Computed values

interstitial O in a stack of monoclinic HfO2(010) between TiN(001) electrodes, 2.1 Å from the electrode's outer plane at interface 1, 9.4×10¹³ per cm²
functional: PBEsol
remark: one site in one model; the defect moves or rebonds away from this site; includes another atom's leaving its site; includes a wider rearrangement of the stack; only its sign was checked against measurements
change in the barrier to electrons at the gate electrode (positive when the effective work function goes up): 0.53 eV